DFT results

formula  space group  system  theory  ionization energy [eV]
C11H18CdO10  P-1  (010) surface, ending in 4 H (out of H4O) over H, CHO, O (out of H4O) and H, from the bulk band edges  hybrid DFT (HSE06)  6.09
O7PbZr3 (100) surface  P2_1/m  top layer O, then ZrO, from the bulk band edges  DFT (r2SCAN)  5.93
CuO2Sr (001) surface  Cmcm  top layer CuO2Sr, then CuO2Sr, from the bulk band edges  hybrid DFT (HSE06)  4.59
CsCuBr3 (cesium copper tribromide)  C222_1  (110) surface, top layer Cs, then Br, from the bulk band edges  r2SCAN+rVV10  5.24